Computed values

1. LaRuPd2Al4 (R-3m), neutral Al-on-Ru antisite, 32-atom cell, from the pure elements: HSE06 (remark: doubtful: it includes the strain energy of another functional's geometry) formation energy E<sub>f</sub> 2.19 eV
2. Y<sub>2</sub>IrPt<sub>3</sub>Al<sub>4</sub> (P-4m2), neutral Al vacancy (V<sub>Al</sub>) (site 2 of 3), 40-atom cell, μ<sub>i</sub> = μ<sub>i</sub>(pure element): r2SCAN formation energy E<sub>f</sub> 2.41 eV
3. Y<sub>2</sub>GeCl<sub>2</sub> (R-3m), neutral Cl on the Ge site (Cl<sub>Ge</sub>), 35-atom cell, μ<sub>i</sub> = μ<sub>i</sub>(pure element): r²SCAN+D3(BJ) formation energy E<sub>f</sub> -1.29 eV
4. Cd<sub>5</sub>HgS<sub>4</sub>Te<sub>2</sub> (P1), neutral S vacancy (V<sub>S</sub>) (site 4 of 4), 24-atom cell, μ<sub>i</sub> = μ<sub>i</sub>(pure element): PBEsol formation energy E<sub>f</sub> 1.52 eV
5. Sc<sub>3</sub>InGa<sub>2</sub>N<sub>6</sub> (Amm2), neutral Ga vacancy (V<sub>Ga</sub>) (site 2 of 2), 24-atom cell, μ<sub>i</sub> = μ<sub>i</sub>(pure element): MACE-MPA-0 (machine-learned potential) formation energy E<sub>f</sub> 2.71 eV
6. Pt<sub>2</sub>BiSb (P-6m2), neutral Pt vacancy (V<sub>Pt</sub>), 32-atom cell, μ<sub>i</sub> = μ<sub>i</sub>(pure element): HSE06 (remark: doubtful: it includes the strain energy of another functional's geometry) formation energy E<sub>f</sub> 0.76 eV
7. 2H-CrS<sub>2</sub>, neutral S vacancy (V<sub>S</sub>), 24-atom supercell, Cr-rich conditions: r²SCAN-L (remark: doubtful: it includes the strain energy of another functional's geometry) formation energy E<sub>f</sub> 0.76 eV
8. MgInBr<sub>3</sub> (Pnma), neutral Mg vacancy (V<sub>Mg</sub>), 40-atom cell, μ<sub>i</sub> = μ<sub>i</sub>(pure element): MACE-MPA-0 (machine-learned potential) formation energy E<sub>f</sub> 3.42 eV
9. LaMn<sub>2</sub>Rh<sub>3</sub> (P6/mmm), neutral Mn vacancy (V<sub>Mn</sub>), 36-atom cell, μ<sub>i</sub> = μ<sub>i</sub>(pure element): r²SCAN+rVV10 formation energy E<sub>f</sub> 1.75 eV
10. Ti6CSb2 (P-62m), neutral Sb interstitial, 27-atom cell, from the pure elements: HSE06 (remark: doubtful: it includes the strain energy of another functional's geometry) formation energy E<sub>f</sub> 0.72 eV
11. Zr<sub>3</sub>PtN (Cmcm), neutral Zr vacancy (V<sub>Zr</sub>) (14-fold site), 30-atom cell, μ<sub>i</sub> = μ<sub>i</sub>(pure element): PET-MAD-S 1.6 (machine-learned potential) formation energy E<sub>f</sub> 3.56 eV
12. HfSnPt2Se8 (C2/m), neutral Se vacancy (site 2 of 4), 24-atom cell, from the pure elements: optB88-vdW formation energy E<sub>f</sub> 1.72 eV
13. Y<sub>3</sub>Sc<sub>2</sub>In<sub>3</sub>N<sub>8</sub> (Cm), neutral Y on the In site (Y<sub>In</sub>) (site 3 of 3), 32-atom cell, μ<sub>i</sub> = μ<sub>i</sub>(pure element): PBEsol formation energy E<sub>f</sub> -3.85 eV
14. Sc2Fe3Ir (R-3m), neutral Sc vacancy, 24-atom cell, from the pure elements: r2SCAN formation energy E<sub>f</sub> 4.04 eV
15. ordered SrAg<sub>2</sub>Sb<sub>0.5</sub>As<sub>1.5</sub> (P-4m2), neutral Sb self-interstitial (Sb<sub>i</sub>), 30-atom cell, μ<sub>i</sub> = μ<sub>i</sub>(pure element): SevenNet-l3i5 (machine-learned potential) formation energy E<sub>f</sub> 1.20 eV
16. ordered In<sub>1.5</sub>Al<sub>1.5</sub>BN<sub>4</sub> (Cmm2), neutral N vacancy (V<sub>N</sub>) (site 4 of 4), 32-atom cell, μ<sub>i</sub> = μ<sub>i</sub>(pure element): r²SCAN+D3(BJ) (remark: doubtful: it includes the strain energy of another functional's geometry) formation energy E<sub>f</sub> 1.83 eV